Calculated properties

| Compound | Symmetry | Theory | Result |
|---|---|---|---|
| Nb8C3N2 | C2/m | r2SCAN meta-GGA | 400–700 nm absorption cross section per volume of a sphere in water in the small-particle limit 12 μm²/μm³; 700–1350 nm absorption cross section per volume of a sphere in water in the small-particle limit 4.7 μm²/μm³ |
| NaAg2OsCl8 | P2/m | r²SCAN+rVV10 | ħω_p 0.49 eV; root-mean-square Fermi velocity 1.16 ×10⁵ m/s; product of resistivity and mean free path 257 ×10⁻¹⁶ Ω m²; min. plasma freq. 0.36 eV; ωp,max 0.58 eV; resistivity–mean free path product along the best axis 193 ×10⁻¹⁶ Ω m² |
| IrCa2SrO6 | P21/c | r2SCAN meta-GGA | shortest Ir–O bond length 1.91 Å; shortest Ca–O bond length 2.32 Å; shortest Sr–O bond length 2.36 Å |
| Bi5O10N | P21/c | r2SCAN meta-GGA | elastic constant C11 62.1 GPa; elastic constant C12 20.3 GPa; elastic constant C13 19.5 GPa; elastic constant C22 59.5 GPa; elastic constant C23 22.4 GPa; elastic constant C33 76.4 GPa |